Calculated properties

[HSEsol] Ni1 Rh3 (Fmmm): calculated bandgap energy = 0.00 eV